First-principles data

CaHOAt (C2/m, monoclinic) / TM / average electron effective mass: 0.26 mₑ
Al3BAs2P2 (Cm, monoclinic) / r2SCAN / average electron effective mass: 0.35 mₑ
Pb4SnSe4Te (R-3m, rhombohedral) / r2SCAN (remark: doubtful) / average electron effective mass: 0.15 mₑ
Cs4Bi2O5 (Cm, monoclinic) / PBEsol (remark: doubtful: two programs disagree under PBEsol) / average electron effective mass: 1.20 mₑ
TiSiC2 (P3m1) / GLLB-SC (remark: doubtful) / average electron effective mass: 0.38 mₑ
ScTlGeBr6 (P312, trigonal) / PBEsol (remark: doubtful) / average electron effective mass: 2.63 mₑ
ordered Cs0.5Rb0.5CaAs (P4mm, tetragonal) / r2SCAN+rVV10 / average electron effective mass: 0.25 mₑ
Pb3STeSe (C2/m, monoclinic) / PBEsol (remark: doubtful) / average electron effective mass: 0.11 mₑ
YSiO (R-3m) / rev-vdW-DF2 / average electron effective mass: 0.69 mₑ
InGa2Sb3 (Cmc2_1, orthorhombic) / TASK / average electron effective mass: 0.03 mₑ
CaBiSbO6 (P312, trigonal) / AM05 / average electron effective mass: 0.42 mₑ
NiO2 (R-3m, rhombohedral), 2D sheet, 2 layers / HSE06+D3 / average electron effective mass: 0.79 mₑ
Mg3HfTi2N6 (C2/m) / LDA (remark: doubtful) / average electron effective mass: 0.40 mₑ
HgNO3I (Pnma, orthorhombic), 2D sheet, 2 layers / LDA / average electron effective mass: 0.93 mₑ
MgPbTeSe (P-1, triclinic) / HSE06 / average electron effective mass: 0.25 mₑ
SrNiO3 (P6_3mc, hexagonal) / r2SCAN / average electron effective mass: 1.59 mₑ
RbVN2 (I-42d, tetragonal) / PBEsol / average electron effective mass: 0.35 mₑ
Cd2ZnS2Te (Imm2) / SG4 / average electron effective mass: 0.09 mₑ
Pb2CdSe3 (P-3m1) / r2SCAN+rVV10+SOC / average electron effective mass: 0.15 mₑ
In3Bi2SbS6 (Cm, monoclinic) / vdW-DF2 / average electron effective mass: 0.38 mₑ
SnZnS2 (Cm, monoclinic) / rVV10 (remark: doubtful: it relaxed to a cell whose proportions differ from the given one's by over 8%) / average electron effective mass: 0.29 mₑ
Sc2Se3 (P-3m1, trigonal) / SCAN+rVV10 / average electron effective mass: 0.61 mₑ
Mo3Se3STe2 (Cm) / rVV10 (remark: doubtful) / average electron effective mass: 0.70 mₑ
Cs2CaZn2SeS3 (Cm, monoclinic) / PBEsol / average electron effective mass: 0.27 mₑ
LiScAuAl (F-43m, cubic) / PBEsol / average electron effective mass: 0.83 mₑ
SnZnTe2 (P6_3mc, hexagonal) / TM (remark: doubtful: the gap is so narrow that the bands may be inverted) / average electron effective mass: 0.29 mₑ
PbGe2F6 (C2/m, monoclinic) / OFR2 / average electron effective mass: 0.77 mₑ
HfTeSe4 (C2/m, monoclinic), 2D sheet, 1 layer / optB88-vdW (remark: doubtful) / average electron effective mass: 0.16 mₑ
half-Heusler TiIrAs (F-43m) / r2SCAN+SOC (remark: doubtful) / average electron effective mass: 0.24 mₑ
CuAgB2C8N8 (F-43m) / PBEsol / average electron effective mass: 4.80 mₑ
CsRbInBiI6 (R3, rhombohedral) / mTASK / average electron effective mass: 0.21 mₑ
NaAgGaBO4 (I-4) / PBEsol / average electron effective mass: 0.35 mₑ